Simulation summary

Crystal  Space group  Functional  Remark  Energy of formation [eV/atom]
Pt2In2B  Immm  r2SCAN+SOC  doubtful: it includes the strain energy of another functional's geometry  -0.2